Simulation summary

Q: What does r2SCAN+rVV10 give for La3NSe3 (C2/m)?
A: The Se 4p PDOS per atom integrated over occupied states is 4.6 and the occupied Se 4p band center relative to the valence band maximum is -2.04 eV.